Computed values

compound; case; theory; remark; result
a-InGaZnO4 (cooling rate 270 K/ps); "H atom (neighbours Ga at 1.62 Å (which has 3 O), Zn at 1.84 Å (4 O); nearest O at 2.54 and 2.70 Å) at an O vacancy holding one H (charge +1; as H on metal; the missing O was bonded to 1 In, 1 Ga and 2 Zn; nearest metals Ga at 1.9 Å, Zn at 2.0 Å, In at 2.1 Å, Zn at 2.6 Å and Ga at 3.5 Å)"; LAK on r²SCAN geometries; "such values missed their lab check, which had only other elements; a learned potential made the glass"; "quadrupolar coupling C_Q(²H) 0.077 MHz; electric field gradient asymmetry parameter 0.13"
alpha-quartz SiO2; As_Si–B_Si center, ground-state configuration in each charge state; r2SCAN; not checked against measurements; "lowest principal elastic dipole moment at charge 0 (positive sign: defect expands the lattice) -5.0 eV; P_2 (q = 0), elastic dipole tensor eigenvalue with P_1 ≤ P_2 ≤ P_3 (positive for expansion) -3.3 eV; P_1 in the 0 charge state (elastic dipole principal values ordered P_1 ≥ P_2 ≥ P_3, positive for dilatation of the crystal) 0.5 eV"